[HSE06 ΔSCF on r2SCAN geometries] low-density amorphous InGaZnO4 (5.53 g/cm³), O atom (of a hydroxyl; neighbours Ga at 1.93 Å (which has 4 O), Zn at 2.03 Å (5 O); H at 0.968 Å; 0.97 Å from the defect) at interstitial H (charge -1; as a hydroxyl; nearest metals Ga at 2.4 Å, Zn at 2.5 Å, In at 3.1 Å, Ga at 3.4 Å and Zn at 3.6 Å) (remark: a learned potential made the glass; metals trap two of the electrons, and in HSE06 such forms are almost never as stable as charge +1; includes a lasting rearrangement of the glass; without the cell's charged background, about 0.2 eV higher per unit of positive charge): E_B(O 1s) − ⟨E_B(O 1s, defect-free film)⟩ = 2.13 eV
[r2SCAN] amorphous ternary oxide containing indium and gallium in a mole ratio of 2 to 1, O atom (bonded to 2 In and 1 Ga; 3.35 Å from the defect) at an O vacancy holding one H (charge -1; as H on metal; the missing O was bonded to 3 In and 1 Ga; nearest metals In at 1.7 Å, Ga at 2.2 Å, In at 2.2 Å, Ga at 2.5 Å and Ga at 3.5 Å) (remark: not checked against measurements; a learned potential made the glass; metals trap two of the electrons, and in HSE06 such forms are almost never as stable as charge +1; without the cell's charged background, about 0.2 eV higher per unit of positive charge; with the core hole its sign may differ): initial-state ΔBE(O 1s) vs. the O mean in the defect-free film = -0.07 eV, ΔE_B(O 1s, initial state) with respect to the same site in the defect-free cell = 0.32 eV